First-principles data

La$_4$Se$_7$S in P1 by r²SCAN+rVV10 => electron m* (∥ c) 0.60 m₀, electron effective mass perpendicular to that direction 0.36 m₀
P2S3 in P21/c by r²SCAN+rVV10 => conduction-band effective mass 5° off the bc-plane normal 1.0 m₀, effective mass of electrons at an angle of 5° to the crystallographic c axis 1.9 m₀, effective mass of electrons along the crystallographic b axis 5.6 m₀
Tb3FeAlS7 in P63 by r2SCAN => electron m* (∥ c) 1.9 m₀
Mg$_3$MnN$_3$ in Cmcm by r2SCAN => electron effective mass m$_e$* along the a direction 0.96 m₀, electron m* (∥ c) 2.0 m₀, effective mass of electrons along the crystallographic b axis 4.6 m₀
C$_8$H$_8$Cl$_2$N$_4$ in P-1 by r²SCAN+rVV10 => electron effective mass m$_e$* (15° off the b-axis) 1.9 m₀, conduction-band effective mass 16° off the bc-plane normal 5.2 m₀, m$_e$* at 5° from the ab-plane normal 36 m₀
SnSbSe in R-3m by r²SCAN+rVV10 => in-plane electron effective mass m*$_{ab}$ 0.24 m₀, electron m* (∥ c) 0.55 m₀
TlGd$_2$CuS$_4$ in Cmcm by r2SCAN => electron effective mass m$_e$* along the a direction 0.38 m₀, effective mass of electrons along the crystallographic b axis 1.2 m₀, electron m* (∥ c) 8.4 m₀
Mn$_2$Ga$_2$Se$_5$ in P-3m1 by r²SCAN+rVV10 => in-plane electron effective mass m*$_{ab}$ 0.14 m₀, electron m* (∥ c) 0.28 m₀
NaTi4O8 in P-1 by r²SCAN+U => conduction-band effective mass along the [01−1] axis 5.9 m₀, electron effective mass at 20° from the a axis 15 m₀, electron effective mass along a direction 19° from [111] 18 m₀
Ta$_3$TeBr$_4$Cl$_3$ in P3m1 by r²SCAN+rVV10 => in-plane electron effective mass m*$_{ab}$ 5.3 m₀, electron m* (∥ c) 1.2 m₀
Ca$_3$As$_2$ in P-3m1 by r²SCAN+rVV10 => in-plane electron effective mass m*$_{ab}$ 0.89 m₀, electron m* (∥ c) 0.64 m₀
YAcGeO$_5$ in C2/c by r2SCAN => conduction-band effective mass 10° off the bc-plane normal 0.38 m₀, effective mass of electrons along the crystallographic b axis 0.40 m₀, effective mass of electrons at an angle of 10° to the crystallographic c axis 0.43 m₀
NdSmGeBr$_2$ in P3m1 by r²SCAN+rVV10 => in-plane electron effective mass m*$_{ab}$ 0.21 m₀, electron m* (∥ c) 1.0 m₀
Ag$_2$HfTe$_3$ in P2$_1$/m by r²SCAN+rVV10 => effective mass of electrons along the crystallographic b axis 0.19 m₀, effective mass of electrons at an angle of 2° to the crystallographic c axis 1.0 m₀, conduction-band effective mass 2° off the bc-plane normal 11 m₀
C$_{16}$H$_{12}$CoN$_2$O$_4$ in Cc by r²SCAN+rVV10 => m$_e$* at 15° from the ab-plane normal 0.52 m₀, electron effective mass at 15° from the a axis 3.8 m₀, effective mass of electrons along the crystallographic b axis 14 m₀
Rb$_3$Tl$_2$InCl$_6$ in C2/m by r²SCAN+rVV10 => electron effective mass along a direction 19° from [10−1] 0.64 m₀, electron effective mass perpendicular to that direction 0.46 m₀
C$_{10}$H$_8$BrNO$_3$ in P2$_1$ by r²SCAN+rVV10 => effective mass of electrons along the crystallographic b axis 3.0 m₀, electron effective mass m$_e$* along the a direction 4.8 m₀
In$_{11}$Sb$_3$O$_{24}$ in P1 by r2SCAN => electron effective mass along a direction 12° from [011] 0.22 m₀, electron effective mass perpendicular to that direction 0.21 m₀
La$_2$AlCrS$_6$ in P2$_1$/c by r2SCAN => electron effective mass along a direction 22° from [101] 0.88 m₀, effective mass of electrons along the crystallographic b axis 0.92 m₀, electron effective mass along a direction 14° from [10−1] 2.3 m₀
KZnMoF$_6$ in Imma by r²SCAN+U => electron effective mass m$_e$* along the a direction 0.57 m₀, electron m* (∥ c) 0.60 m₀, effective mass of electrons along the crystallographic b axis 0.65 m₀
PtSe2Br2 in C2/m by r²SCAN+rVV10 => effective mass of electrons at an angle of 4° to the crystallographic c axis 0.76 m₀, conduction-band effective mass 4° off the bc-plane normal 1.8 m₀, effective mass of electrons along the crystallographic b axis 2.5 m₀
TaVF$_6$ in R-3m by r²SCAN+U => in-plane electron effective mass m*$_{ab}$ 3.2 m₀, electron m* (∥ c) 3.5 m₀
Zn(NH$_3$)$_2$Se$_4$ in P2$_1$ by r²SCAN+rVV10 => effective mass of electrons along the crystallographic b axis 0.27 m₀, electron effective mass m$_e$* along the a direction 0.83 m₀, out-of-plane (⊥ ab) electron effective mass m* 45 m₀
Fr$_5$OsO$_6$ in C2/m by r2SCAN => conduction-band effective mass along the [101] axis 0.94 m₀, effective mass of electrons along the crystallographic b axis 3.6 m₀, electron effective mass along a direction 2° from [10−1] 4.5 m₀